Crystal, System, Functional, Remark, Result
bare C54-TiSi2(001), "Br atom (bonded to Ti of the surface; one of 2 alike) of reacted Br2 (split into 2 × Br (on Ti)), coverage 0.64 per nm²", r2SCAN+rVV10, "the thin slab distorts; the surface is metastable, as it has a lower form; other products may be lower", bond length between adsorbate Br and surface Ti 2.42 Å; height h above the top non-H atom of the adsorbate-free slab 2.5 Å
Ru(0001) surface with a 1/4 ML p(2×2) oxygen adlayer in hcp hollow sites, "Br atom (in Br3Ti; bonded to Ti) of reacted TiBr4 (split into Br3Ti (on O and Ru) and Br (on Ru)), 0.99 nm⁻² coverage", r2SCAN+rVV10, other products may be lower, bromine–titanium bond length 2.39 Å; height h above the top non-H atom of the adsorbate-free slab 3.6 Å